Computed values

Q: What does r2SCAN give for TiVO4 (space group I-4m2) (started as F222)?
A: The net magnetic moment μ is 0.17 μB per atom.

Task: estimate the PBEsol result for HfEuO2Cl2 (space group #99).
Answer: net magnetic moment μ 1.15 μB per atom

Q: What does PBE give for NiMnP (space group #62)?
A: The net magnetic moment μ is 0.73 μB per atom.

Task: estimate the PBE+U result for MnNiNaO4 (space group #74).
Answer: net magnetic moment μ 0.57 μB per atom